Simulation summary

At the HSE06 level, P-site Cl (ClP) in Cu2CaP2 (No. 139) (1 in 18) shows a substitutional energy of 0.05 eV. According to PBEsol, Fe substituting for Ru in TaRuRhNi (Pmmm) (1 in 8) has a substitutional energy of 0.16 eV.